1. RuIr4Co3(110) surface in No. 123, 9.3 Å slab: DFT-r2SCAN (remark: doubtful) specific surface energy 2.80 J m-2
2. DyCd2(11-20) surface in No. 191, 7.4 Å slab: MACE-MPA-0 (machine-learned potential) specific surface energy 0.87 J m-2
3. Y2LuScO6(11-20) surface in No. 187, 7.2 Å slab: DFT-r2SCAN specific surface energy 1.36 J m-2
4. Ir4Ni5 in I4/mmm, (110) surface, 5.5 Å film: HSE03 (remark: doubtful: it includes the strain energy of another functional's geometry) specific surface energy 2.68 J m-2
5. YIrGe(110) surface in No. 62, 5.4 Å slab: optB88-vdW (remark: doubtful: it includes the strain energy of another functional's geometry) specific surface energy 1.92 J m-2
6. LaPbO2Cl(010) surface in No. 11, 8.2 Å slab: SCAN (remark: doubtful: it includes the strain energy of another functional's geometry) specific surface energy 0.60 J m-2
7. IrBiS in Pca21, (100) surface, 6.1 Å film: SevenNet-l3i5+D3(BJ) (machine-learned potential) specific surface energy 1.21 J m-2
8. W2Pt3Pd in Pmm2, (110) surface, 6.8 Å film: PET-OMAD-S (machine-learned potential) specific surface energy 2.27 J m-2
9. LaIrRhSb2 in P4/nmm, (100) surface, 6.8 Å film: DFT-PBEsol specific surface energy 1.14 J m-2
10. AuGa(10-10) surface in No. 194, 10.0 Å slab: DFT-r2SCAN specific surface energy 0.79 J m-2
11. Ca2MgAsSb(100) surface in No. 36, 8.8 Å slab: PET-OMat-S (machine-learned potential) specific surface energy 0.77 J m-2
12. ScPtSn(110) surface in No. 216, 6.7 Å slab: DFT-PBEsol specific surface energy 1.42 J m-2
13. Sc4FeAl3(110) surface in No. 123, 6.8 Å slab: DFT-r2SCAN (remark: doubtful: it includes the strain energy of another functional's geometry) specific surface energy 1.66 J m-2
14. Ni3In4 in C2/m, (110) surface, 11.6 Å film: DFT-r2SCAN specific surface energy 1.16 J m-2
15. RuAl3(001) surface in No. 136, 9.8 Å slab: TPSS (remark: doubtful: it includes the strain energy of another functional's geometry) specific surface energy 2.11 J m-2
16. Sc2SbTe(110) surface in No. 123, 8.7 Å slab: PET-OMAD-S (machine-learned potential) specific surface energy 0.55 J m-2
17. Ta6Mo5Co(001) surface in No. 71, 6.7 Å slab: PBEsol+SOC (remark: doubtful: it includes the strain energy of another functional's geometry) specific surface energy 3.15 J m-2
18. MoRu3Ni2(010) surface in No. 38, 5.3 Å slab: DFT-PBEsol specific surface energy 3.17 J m-2
19. Zr2AuAg(100) surface in No. 139, 6.3 Å slab: EAM (force field) specific surface energy 1.32 J m-2
20. Sn3AsTe2(001) surface in No. 12, 19.7 Å slab: WC (remark: doubtful: it includes the strain energy of another functional's geometry) specific surface energy 0.29 J m-2
21. Be2HgZnS4(010) surface in No. 8, 9.2 Å slab: DFT-r2SCAN specific surface energy 0.30 J m-2
22. RhPtCu2(11-20) surface in No. 160, 5.3 Å slab: HSE12 (remark: doubtful: it includes the strain energy of another functional's geometry) specific surface energy 1.98 J m-2
23. CeAgGe(11-20) surface in No. 186, 6.7 Å slab: MACE-MPA-0 (machine-learned potential) specific surface energy 1.01 J m-2
24. Au5Zn2Al2(001) surface in No. 12, 15.5 Å slab: HSE12s (remark: doubtful: it includes the strain energy of another functional's geometry) specific surface energy 0.70 J m-2